First-principles data

A neutral Sb-on-Ge antisite (site 2 of 2) in ScGe2SbTe5 (P3m1) (36-atom cell, from the pure elements) was studied in r²SCAN+rVV10 (remark: doubtful: it includes the strain energy of another functional's geometry), where its E$_{form}$ equals 0.58 eV.

Within PBEsol, the $\mathrm{v_{Pt}}^{0}$ defect (4-fold site) in ScTaPt$_{2}$Ga$_{2}$ (Pmc2$_{1}$) (24-atom supercell, referenced to the pure elements) is found to have an E$_{form}$ of 1.99 eV.

The $\mathrm{v_{Si}}^{0}$ defect in TiSi (Cmmm) (32-atom simulation cell, Ti-rich chemical potentials) was studied in PBEsol, where its E$_{form}$ equals 1.03 eV.

A neutral Si-on-Ge antisite (next to 1 Si and 3 Sn) in SnSi2Ge3 (P3m1) (24-atom cell, from the pure elements) was studied in PBEsol, where its E$_{form}$ equals 0.06 eV.

Within MACE-MPA-0+D3(BJ) (machine-learned potential), the $\mathrm{Cd_{Ca}}^{0}$ defect in CaCdO$_{2}$ (P4/mmm) (32-atom supercell, referenced to the pure elements) is found to have an E$_{form}$ of 4.12 eV.

A neutral Ga vacancy in alpha-Ga2O3 (R-3c) (40-atom cell, Ga-rich) was studied in rSCAN (remark: doubtful: it includes the strain energy of another functional's geometry), where its E$_{form}$ equals 9.85 eV.

The $\mathrm{v_{P}}^{0}$ defect in NbP (I4$_{1}$md) (in-plane strain: +1% biaxial, plane: (001), cell size: 36 atoms, μ_P at the P-rich limit) was studied in SevenNet-0 (machine-learned potential), where its E$_{form}$ equals 2.90 eV.

Within r²SCAN+D3(BJ), the $\mathrm{v_{Mo}}^{0}$ defect (site 2 of 2) in WMoS$_{2}$Se$_{2}$ (Pm) (24-atom supercell, referenced to the pure elements) is found to have an E$_{form}$ of 5.81 eV.

Within PBE+D3(BJ)-ATM+SOC, a neutral Mg-on-Y antisite (next to 12 Y) in MgY (P-6m2) (24-atom cell, Mg-rich) (remark: doubtful: it includes the strain energy of another functional's geometry) is found to have an E$_{form}$ of 0.11 eV.

A neutral Br vacancy (site 1 of 2) in PbBr2 (P63mc) (24-atom cell, Br-rich) was studied in PET-OMat-S (machine-learned potential) (remark: doubtful: it includes the strain energy of another functional's geometry), where its E$_{form}$ equals 2.45 eV.

Within PBEsol, the $\mathrm{v_{Ca}}^{0}$ defect in LiCaN (Pnma) (24-atom supercell, referenced to the pure elements) is found to have an E$_{form}$ of 4.40 eV.

The $\mathrm{v_{S}}^{0}$ defect in Lu$_{2}$CdS$_{4}$ (I4$_{1}$/amd) (28-atom supercell, referenced to the pure elements) was studied in PET-MAD-S 1.6 (machine-learned potential), where its E$_{form}$ equals 3.85 eV.